Computed values

LDA gives K2NiF4-type Ba<sub>2</sub>RuO<sub>4</sub>(001) [I4/mmm] (6.7 Å slab) a density of electronic states g(E) within roughly 0.2 eV on either side of the Fermi level of 0.604 states/eV per atom. PBE predicts that face-centered cubic Pd(001) (7.7 Å slab) has a theoretical bandgap of 0.00 eV. When bulk Pd (Fm-3m) is measured, the band gap is 0 eV (a metal, no gap).